Q: What does r2SCAN+rVV10//rev-vdW-DF2 give for cyclo[C(CCH)CCHCHCH] adsorbed on Al/Co-terminated CoAl(110) (remark: the same calculation in rev-vdW-DF2 missed its lab check; the slab's lower magnetic state isn't used)?
A: The formation energy (against CH4(g) and H2(g)) is 8.56 eV.

Q: What does ωB97X-D3(BJ) give for gaseous SiCl(OH)⁻ (doublet, anion of: chloro(hydroxo)silicon)?
A: The zero-point energy is 0.381 eV.

Q: What does r2SCAN+rVV10 give for a top Ni atom (originally bonded to 5 Cl) carrying 1 tfac (the surface has 1 Cl fewer; tfac = trifluoroacetylacetonate) on NiCl2(10-14) (1.44 nm² cell)?
A: The Bader charge of the Ni atom is 1.21 e, the total Bader charge of the ligands is -0.65 e, the outward displacement of the Ni atom is 0.31 Å, the length of the Ni atom's shortest bond to the surface is 2.38 Å and the number of the Ni atom's remaining bonds to the surface is 4.

Q: What does ωB97M-V/C-PCM//B3LYP-D4 give for Ga-As bond breaking by acid hydrolysis (H3O⁺, aqueous) in the Ga(OH)2(H2O)-AsH2 cluster model of GaAs (2 further explicit waters, etchant at 1 mol/L, hydrolysis) (remark: this method missed its lab check; in ωB97M-V/SMD it lies below a neighboring minimum, so is no barrier from that side; includes the metal's uptake of water; the metal may hold too few waters)?
A: The Gibbs energy of the second transition state relative to the separated reactants (Ga-As breaks, 25 °C) is 7.9 kJ/mol.

Q: What does r2SCAN+rVV10 give for the removal of one surface atom as Cu(g) on Br-covered Cu(111) at a coverage of 18.2 Br atoms/nm², starting from the clean surface (0.66 nm² cell) (remark: not checked against measurements; a rebuilt layer, which a real surface needn't reach; an upper bound)?
A: The removal energy (at the easiest site found, with any ligands taken from the surface) is 4.54 eV.

Q: What does scalar-relativistic r2SCAN give for a neutral Co atom interacting with a second neutral Co atom in vacuum (lowest electronic state found)?
A: The highest occupied orbital energy (0.6 Å apart) is -4.86 eV, the highest occupied orbital energy (0.7 Å apart) is -4.38 eV, the highest occupied orbital energy (0.8 Å apart) is -4.48 eV, the highest occupied orbital energy (0.9 Å apart) is -4.48 eV, the highest occupied orbital energy (1 Å apart) is -4.52 eV and the highest occupied orbital energy (1.1 Å apart) is -3.99 eV.

Q: What does r2SCAN+rVV10 give for the reaction [C5H7O2]* + Hf(NMe2)4 → NMe2* + [C5H7O2]Hf(NMe2)3* (Hf(NMe2)4 = tetrakis(dimethylamido)hafnium) at a full inhibitor layer of acetylacetone (enol) (bound by Hacac → C5H7O2* + ½ H2; 3.4 per nm²), less one molecule per cell, on bare (100) face of TiN (1.78 nm² cell)?
A: The reacting Hf-O distance at the transition state is 2.20 Å, the reacting N-Ti distance at the transition state is 2.02 Å and the reacting Hf-N distance at the transition state is 2.92 Å.

Task: estimate the ωB97M-V//ωB97X-D3(BJ) result for the gas-phase dissociative ionization e⁻ + Cu(NMe2) → Cu⁺ + NMe2 + 2 e⁻ (remark: not checked against measurements).
Answer: thermochemical threshold energy at 0 K 9.56 eV

Task: estimate the DFT-r2SCAN result for an In atom (bonded to 5 O; 2.67 Å from the defect) at an O vacancy holding one H (charge +1; as H on metal; the missing O was bonded to 3 In and 1 Ga; nearest metals Ga at 1.7 Å, In at 2.3 Å, In at 2.6 Å, In at 2.7 Å and In at 3.3 Å) in amorphous oxide with a metal composition of In:Ga:Zn = 3:1:1 (remark: such values missed their lab check, which had only other elements; a learned potential made the glass).
Answer: quadrupole coupling C_Q of ¹¹⁵In -406 MHz and field-gradient asymmetry η 0.63

Task: estimate the DFT-r2SCAN result for the Ge-H pair (Ge(Ga)–H(i)) in beta-Ga2O3 [C2/m] (charge 0, at a 4-fold site of Ga, C1 symmetry, local vibrational mode: the 3rd highest of 3, a bend or wag of H across its bonds to Ge and Ga).
Answer: harmonic wavenumber 1123 cm-1

Q: What does r2SCAN+rVV10 give for an isolated Ru adatom on a pseudomorphic Pt monolayer on W(110) (remark: not checked against measurements; the added element's arrangement is assumed)?
A: The hopping diffusion barrier in the easiest direction is 0.531 eV.

Q: What does rev-vdW-DF2 give for CO on an otherwise clean Mo(110) surface (coverage 0.89 per nm², intact)?
A: The shortest bond from adsorbate C to surface Mo is 1.97 Å.

Task: estimate the DFT-r2SCAN result for wurtzite Al0.67Sc0.33N with Mg on 6.25% of the cation sites and compensating vacancies on 2.08% of the N sites (stress-free, one quasi-random Al29Sc16Mg3N47 cell, single domain) (remark: not checked against measurements).
Answer: piezoelectric constant e33 2.56 C/m², piezoelectric constant e31 -0.64 C/m², piezoelectric constant e15 -0.24 C/m² and piezoelectric constant e31,f of a clamped film -2.33 C/m²

Task: estimate the r2SCAN-D4//ωB97X-D3(BJ) result for gaseous CoF3 (name: cobalt trifluoride) (remark: not checked against measurements).
Answer: vertical ionization energy 12.45 eV, vertical electron affinity 2.76 eV, adiabatic electron affinity 3.14 eV and anion vertical detachment energy 3.69 eV

Task: estimate the DFT-r2SCAN result for an O atom (bonded to 1 In, 1 Ga and 1 Zn; to 2 In, 1 Ga and 1 Zn without the defect; 2.95 Å from the defect) at an O vacancy (charge +2; the missing O was bonded to 1 In and 2 Ga; nearest metals In at 2.3 Å, Ga at 2.5 Å, Zn at 2.9 Å, Ga at 3.1 Å and Ga at 3.5 Å) in InGaZnO4 (amorphous, low density, 5.53 g/cm³) (remark: such values missed their lab check; a learned potential made the glass).
Answer: quadrupole coupling C_Q of ¹⁷O 3.98 MHz and field-gradient asymmetry η 0.29

Q: What does r2SCAN+rVV10 give for MoCl5 adsorbed on a full inhibitor layer of tris(dimethylamino)(methyl)silane (bound by SiMe(NMe2)3 + H* → SiC5H15N2* + C2H7N; 1.4 per nm²), less one molecule per cell, on amorphous SiO2 film surface with an areal OH density of 4.1/nm² (1.45 nm² cell) (remark: not checked against measurements; one patch of a glass that a learned potential made; the slab has a lower form)?
A: The molecular adsorption energy (negative if bound) is -1.32 eV.